Calculated properties

We ran r2SCAN on vacancy-assisted beryllium migration in TiRu [Pm3̄m, no. 221] (on the Ru sublattice, in a pair with one Ru vacancy) (remark: a structure wasn't relaxed in its final electronic state) and found that its Bader charge on Be in the most stable configuration is 0.12 e, its m_Be, lowest-energy state is 0 Bohr magnetons, its relaxation volume in the lowest-energy state is -5.6 Å³, its closest Be-Ti contact in the lowest-energy structure is 2.63 Å and its closest Be-Ru contact in the lowest-energy structure is 3.01 Å. When Be on Ga's site next to Ge on Ga's site in wurtzite GaN [P63mc] (charge 0, atom: Be with 4 N at 1.79 to 1.93 Å, part of the defect) is calculated with r2SCAN, the ground-state q_Bader(Be) is 1.71 e.